Crystal & Symmetry & System & Method & Remark & Result \\
\hline
monoclinic Hf4S7Se & Cm & - & MACE-MPA-0+D3(BJ) (machine-learned potential) & without LO-TO splitting & highest Γ-point phonon frequency 330 1/cm \\
La2PdAl2 & C2/m & (001) surface, 9.2 Å film & r2SCAN+SOC & doubtful: it includes the strain energy of another functional's geometry & surface energy 1.0 J m-2 \\
TaRuCoZn & F-43m & - & r2SCAN & - & unit cell dimension a 6.010 Å \\
tetragonal NbRh5Si & P4/mmm & - & r2SCAN & - & unit cell dimension a 3.919 Å; lattice constant c 6.590 Å \\
Mg3CdO4 & Cmmm & In substituting for Cd, 1 in 4 & PBEsol & - & substitutional energy 0.7 eV \\
YbTl3 & - & (111) thin film, thickness ~8 Å, Pt replacing the outermost Tl atoms & HSE06 & doubtful & average DOS within approximately ±0.2 eV of the Fermi level 0.354 states/eV per atom \\
Heusler MnCo2Sn & - & cadmium dopant on a tin site (Cd_Sn), 25% Cd substitution & PBEsol & - & total spin magnetic moment of the cell 18.52 μB; largest on-site spin moment 3.081 μB \\
NaHgSe & C2/m & (010) surface, 13.4 Å film & HSE12 & - & calculated minimum direct energy gap 2.743 eV \\